Calculated properties

gas-phase ion-pair dissociation e⁻ + CF3I → CF3⁺ + I⁻ + e⁻ | B2GP-PLYP-D3(BJ)//ωB97X-D3(BJ) (remark: not checked against measurements) | reaction threshold energy from thermochemistry at 0 K: 8.32 eV
gas-phase dissociative electron attachment e⁻ + AlMe2(vinyl) → AlMe(vinyl)⁻ + CH3 | B2GP-PLYP-D3(BJ)//ωB97X-D3(BJ) (remark: not checked against measurements) | reaction threshold energy from thermochemistry at 0 K: 2.54 eV
gas-phase ion-pair formation e⁻ + Sn(vinyl) → Sn⁺ + C2H3⁻ + e⁻ | ωB97M-V//ωB97X-D3(BJ) (remark: not checked against measurements) | reaction threshold energy from thermochemistry at 0 K: 8.99 eV
gas-phase dissociative ionization e⁻ + Mo(NtBu)F2 → MoF2⁺ + NtBu + 2 e⁻ | B2GP-PLYP-D3(BJ)//ωB97X-D3(BJ) (remark: not checked against measurements) | reaction threshold energy from thermochemistry at 0 K: 13.92 eV
Lu⁺ + Cl⁻ ion-pair channel in gas-phase electron–LuCl collisions | B2GP-PLYP-D3(BJ)//ωB97X-D3(BJ) (remark: not checked against measurements) | reaction threshold energy from thermochemistry at 0 K: 7.36 eV
the gas-phase dissociative ionization e⁻ + AsI2 → AsI + I⁺ + 2 e⁻ | PBE0-D3(BJ)//ωB97X-D3(BJ) (remark: not checked against measurements) | reaction threshold energy from thermochemistry at 0 K: 12.43 eV
gas-phase dissociative ionization e⁻ + SiH3Et → SiH3 + C2H5⁺ + 2 e⁻ | ωB97M-V//ωB97X-D3(BJ) (remark: not checked against measurements) | reaction threshold energy from thermochemistry at 0 K: 11.62 eV
gas-phase negative ion formation via e⁻ + MoO2S → MoO2⁻ + S | r2SCAN-D4//ωB97X-D3(BJ) (remark: not checked against measurements) | reaction threshold energy from thermochemistry at 0 K: 2.42 eV
the gas-phase dissociative ionization e⁻ + HfPhCl3 → HfCl3 + Ph⁺ + 2 e⁻ | r2SCAN-D4//ωB97X-D3(BJ) (remark: not checked against measurements) | reaction threshold energy from thermochemistry at 0 K: 11.87 eV
gas-phase dissociative electron attachment e⁻ + GaMe2(SiH3) → GaMe2 + SiH3⁻ | B2GP-PLYP-D3(BJ)//ωB97X-D3(BJ) (remark: not checked against measurements) | reaction threshold energy from thermochemistry at 0 K: 1.70 eV
gas-phase ion-pair formation e⁻ + GaCl(NEtMe) → Ga(NEtMe)⁺ + Cl⁻ + e⁻ | PBE0-D3(BJ)//ωB97X-D3(BJ) (remark: not checked against measurements) | reaction threshold energy from thermochemistry at 0 K: 6.23 eV
gas-phase dissociative electron attachment e⁻ + SiMe3(O2CH) → SiMe3 + O2CH⁻ | CCSD(T)//ωB97X-D3(BJ) (remark: not checked against measurements) | reaction threshold energy from thermochemistry at 0 K: 1.94 eV
gas-phase dissociative ionization e⁻ + PH2(SMe) → PH(SMe)⁺ + H + 2 e⁻ | ωB97M-V//ωB97X-D3(BJ) (remark: not checked against measurements) | reaction threshold energy from thermochemistry at 0 K: 10.71 eV
the gas-phase dissociative ionization e⁻ + SiMe3(NHtBu) → SiMe3 + NHtBu⁺ (rearranged) + 2 e⁻ | ωB97M-V//ωB97X-D3(BJ) (remark: not checked against measurements) | reaction threshold energy from thermochemistry at 0 K: 9.36 eV
gas-phase dissociative electron attachment e⁻ + SnMe2Br2 → SnMeBr2 + CH3⁻ | ωB97M-V//ωB97X-D3(BJ) (remark: not checked against measurements) | reaction threshold energy from thermochemistry at 0 K: 2.81 eV
the gas-phase dissociative electron attachment e⁻ + HfF4(SMe2) → HfF3(SMe2) + F⁻ | ωB97M-V//ωB97X-D3(BJ) (remark: not checked against measurements) | reaction threshold energy from thermochemistry at 0 K: 3.71 eV
gas-phase ion-pair formation e⁻ + InMe(OMe)2 → In(OMe)2⁻ + CH3⁺ + e⁻ | r2SCAN-D4//ωB97X-D3(BJ) (remark: not checked against measurements) | reaction threshold energy from thermochemistry at 0 K: 9.99 eV
gas-phase dissociative electron attachment e⁻ + GeCp(OH) → GeCp⁻ (rearranged) + OH | B2GP-PLYP-D3(BJ)//ωB97X-D3(BJ) (remark: not checked against measurements) | reaction threshold energy from thermochemistry at 0 K: 3.72 eV
the gas-phase ion-pair formation e⁻ + AsFCl2 → AsFCl⁺ + Cl⁻ + e⁻ | B2GP-PLYP-D3(BJ)//ωB97X-D3(BJ) (remark: not checked against measurements) | reaction threshold energy from thermochemistry at 0 K: 8.54 eV
reaction InH2(OH)(g) + e⁻ → InH(OH)⁺(g) + H(g) + 2e⁻ | CCSD(T)//ωB97X-D3(BJ) (remark: not checked against measurements) | reaction threshold energy from thermochemistry at 0 K: 10.06 eV
the gas-phase dissociative ionization e⁻ + C5Me5H → C5Me5⁺ + H + 2 e⁻, parent molecule: pentamethylcyclopentadiene | ωB97M-V//ωB97X-D3(BJ) | reaction threshold energy from thermochemistry at 0 K: 10.13 eV
gas-phase dissociative electron attachment e⁻ + TMDSO → CH3SiHOSiH(CH3)2⁻ + CH3, parent molecule: 1,1,3,3-tetramethyldisiloxane | CCSD(T)//ωB97X-D3(BJ) (remark: not checked against measurements) | reaction threshold energy from thermochemistry at 0 K: 2.77 eV
dissociative attachment of an electron to the isolated 1:1 pyridine adduct of SnH2 to give the SnH2⁻ anion and free pyridine, py: pyridine | r2SCAN-D4//ωB97X-D3(BJ) (remark: not checked against measurements) | reaction threshold energy from thermochemistry at 0 K: -0.34 eV
the gas-phase dissociative ionization e⁻ + YH(OEt)2 → Y(OEt)2 + H⁺ + 2 e⁻ | r2SCAN-D4//ωB97X-D3(BJ) (remark: not checked against measurements) | reaction threshold energy from thermochemistry at 0 K: 16.39 eV
gas-phase dissociative ionization e⁻ + C6H5I → C6H4I⁺ (SMILES Ic1[c]cccc1) + H + 2 e⁻, parent molecule: iodobenzene | PBE0-D3(BJ)//ωB97X-D3(BJ) | reaction threshold energy from thermochemistry at 0 K: 13.03 eV
gas-phase ion-pair dissociation e⁻ + SiClBrI → SiClBr⁺ + I⁻ + e⁻ | B2GP-PLYP-D3(BJ)//ωB97X-D3(BJ) (remark: not checked against measurements) | reaction threshold energy from thermochemistry at 0 K: 7.88 eV
gas-phase ion-pair dissociation e⁻ + MoHF4 → MoF4⁺ + H⁻ + e⁻ | B2GP-PLYP-D3(BJ)//ωB97X-D3(BJ) (remark: not checked against measurements) | reaction threshold energy from thermochemistry at 0 K: 10.65 eV
Ni(CO)2⁻ + PH3 channel of dissociative attachment to Ni(CO)2(PH3) in the gas phase | ωB97M-V//ωB97X-D3(BJ) (remark: not checked against measurements; the double hybrid and the other functionals disagree) | reaction threshold energy from thermochemistry at 0 K: 0.62 eV
gas-phase CO⁺ formation via e⁻ + RuI(CO)4 → RuI(CO)3 + CO⁺ + 2e⁻ | B2GP-PLYP-D3(BJ)//ωB97X-D3(BJ) (remark: not checked against measurements) | reaction threshold energy from thermochemistry at 0 K: 15.34 eV
gas-phase ion-pair formation e⁻ + ZnMe(CH2tBu) → Zn(CH2tBu)⁺ + CH3⁻ + e⁻ | ωB97M-V//ωB97X-D3(BJ) (remark: not checked against measurements) | reaction threshold energy from thermochemistry at 0 K: 9.82 eV
dissociative electron ionisation of an isolated IrOF2 molecule giving neutral IrF2, O⁺ and 2 outgoing electrons | ωB97M-V//ωB97X-D3(BJ) (remark: not checked against measurements; includes a large, rough spin-orbit shift) | reaction threshold energy from thermochemistry at 0 K: 17.64 eV
gas-phase dissociative ionization e⁻ + HfH(vinyl)3 → HfH(vinyl)2⁺ + C2H3 + 2 e⁻ | ωB97M-V//ωB97X-D3(BJ) (remark: not checked against measurements) | reaction threshold energy from thermochemistry at 0 K: 9.91 eV